Computed values

At the r2SCAN meta-GGA level, Zn₆Pt₅Rh [P2/m] shows a mean atoms-in-molecules (AIM) charge on Rh of -0.40 e, a mean atoms-in-molecules (AIM) charge on Pt of -0.69 e and a mean atoms-in-molecules (AIM) charge on Zn of 0.64 e.
At the r²SCAN+U level, V₃ZnTl₂F₁₂ [C2/m] shows a mean atoms-in-molecules (AIM) charge on Tl of 0.91 e, a mean atoms-in-molecules (AIM) charge on Zn of 1.54 e, a mean atoms-in-molecules (AIM) charge on V of 1.98 e and a mean atoms-in-molecules (AIM) charge on F of -0.77 e.
According to r²SCAN+rVV10, BaNaH [P4/nmm] has a mean atoms-in-molecules (AIM) charge on Na of -0.36 e, a mean atoms-in-molecules (AIM) charge on Ba of 1.15 e and a mean atoms-in-molecules (AIM) charge on H of -0.78 e.
According to r2SCAN meta-GGA, RuRhSe₄ [P2₁/c] has a mean atoms-in-molecules (AIM) charge on Rh of 0.27 e, a mean atoms-in-molecules (AIM) charge on Ru of 0.42 e and a mean atoms-in-molecules (AIM) charge on Se of -0.17 e.